crystal	symmetry	theory	remark	formation energy [eV per atom]
Sb₂ScBiSe₃Te₃	Pm	r²SCAN+D3(BJ)	-	-0.6
Hf₂ZnC	R3̄m	r²SCAN+D3(BJ)	-	-0.7
Ru₄Ir₃RhCo₆	Pm	DFT (r2SCAN)	doubtful: it includes the strain energy of another functional's geometry	0.1
FrYPo₂	P6₃/mmc	DFT-PBEsol	-	-1.1
Pt8PdAl2	C2/m	vdW-DF3-opt2	doubtful: it includes the strain energy of another functional's geometry	-0.5
Hf₂Ru	P4/mmm	DFT-PBEsol	-	-0.5
BaAu2SnSe4	I222	DFT (r2SCAN)	-	-0.8
AgAlSSe	Cc	rMS-RPBEl	-	-0.6
Ti₂TaNbSe₈	Cm	DFT-PBEsol	-	-0.8
Ti₃Nb₃C₂	Pmm2	DFT (r2SCAN)	-	-0.4
MgHfSn₂	R3̄m	optB86b-vdW	doubtful: it includes the strain energy of another functional's geometry	-0.2
CaHgSn	P6₃mc	r²SCAN-L	doubtful: it includes the strain energy of another functional's geometry	-0.5